Calculated properties

According to r2SCAN, Cl2 Li1 O4 Sb3 (space group Amm2, no. 38) has an electron band mass of 0.57 m₀.
At the HISS level, a free-standing 2D crystal of Mo1 S1 Se3 W1 (space group P2/m, no. 10) (2-layer slab) (remark: doubtful) shows an electron band mass of 0.47 m₀.
According to r2SCAN, Al1 As3 Ga1 In1 (space group P3m1, no. 156) has an electron band mass of 0.06 m₀.
At the mTASK level, Mo2SSe2Te (space group Cm) shows an electron band mass of 0.65 m₀.
At the PBEsol level, Ag2 Cu1 Li1 Se4 Zr1 (space group P-42m, no. 111) shows an electron band mass of 0.25 m₀.
According to r2SCAN+D3(BJ), YHI2 (space group R3m) (remark: doubtful) has an electron band mass of 0.84 m₀.
According to BLYP, Al1 Cs1 Te2 (space group C2/c, no. 15) has an electron band mass of 0.62 m₀.
At the rVV10 level, Nb2 Pt1 S10 Sn2 (space group Cm, no. 8) (remark: doubtful: the gap is so narrow that the bands may be inverted) shows an electron band mass of 0.63 m₀.
At the WC level, tetragonal LiYF4 shows an electron band mass of 0.61 m₀.
According to HSE06+D3(BJ), a free-standing 2D crystal of H1 Hf1 I1 Te1 (space group R3m, no. 160) (2-layer slab) has an electron band mass of 1.10 m₀.
According to AK13, Al1 F10 Ga1 Na4 (space group C2/m, no. 12) has an electron band mass of 1.52 m₀.
At the r2SCAN level, As2 Na1 Pb2 Rb1 (space group P3m1, no. 156) shows an electron band mass of 0.30 m₀.
According to LDA, Ge1 Mg2 O4 (space group P-3m1, no. 164) has an electron band mass of 0.38 m₀.
At the HLE16 level, a free-standing 2D crystal of Ge1 O6 Pd2 (space group C2/m, no. 12) (3-layer slab) shows an electron band mass of 1.32 m₀.
At the HSE06 level, Ag1 Li1 Mo1 O4 (space group I-4, no. 82) shows an electron band mass of 0.90 m₀.
At the r2SCAN level, wurtzite-stannite Ag2ZnGeS4 shows an electron band mass of 0.19 m₀.
At the PBEsol level, Br5 Cs2 I1 Ti1 (space group I4mm, no. 107) (remark: doubtful) shows an electron band mass of 1.77 m₀.
At the HSE12 level, a free-standing 2D crystal of As1 Cl1 Se1 (space group C2/m, no. 12) (layer number N = 1) shows an electron band mass of 0.45 m₀.
According to PBEsol, Cd10 S2 Se5 Te3 (space group Pm, no. 6) (remark: doubtful: the gap is so narrow that the bands may be inverted) has an electron band mass of 0.05 m₀.
According to r2SCAN, Br5 Cs1 Rb4 (space group Immm, no. 71) has an electron band mass of 0.39 m₀.
At the mTASK level, Cd1 Cu4 Ge2 S4 Te4 Zn1 (space group P1, no. 1) shows an electron band mass of 0.18 m₀.
According to HLE17, Bi1 Sb1 Sc2 Se6 (space group Cm, no. 8) has an electron band mass of 0.61 m₀.
According to PBEsol, Bi4 O3 S3 (space group Cc, no. 9) has an electron band mass of 1.14 m₀.
At the rVV10 level, Br1 Rh1 Te1 (space group R3m, no. 160) shows an electron band mass of 0.62 m₀.
According to r2SCAN, Br4 I2 K2 Ti1 (space group C2/m, no. 12) (remark: doubtful) has an electron band mass of 2.09 m₀.
According to HISS, AgSnInSe3 (space group Cmcm) has an electron band mass of 0.25 m₀.
According to MS2, ullmannite-type IrSbS (remark: doubtful) has an electron band mass of 0.88 m₀.
At the AM05 level, Se1 Sr4 Te3 (space group Cmmm, no. 65) (remark: doubtful) shows an electron band mass of 0.31 m₀.
According to r2SCAN+rVV10, O4 Sn3 Zn1 (space group Pm, no. 6) has an electron band mass of 0.30 m₀.
At the LDA level, Al6AsN5 (space group P31m) shows an electron band mass of 0.28 m₀.
According to r2SCAN+rVV10, AgP2BiSe6 (space group R-3) has an electron band mass of 0.25 m₀.
According to rVV10, a free-standing 2D crystal of In6 S2 Se3 Te1 (space group Cm, no. 8) (layer number N = 1) has an electron band mass of 0.19 m₀.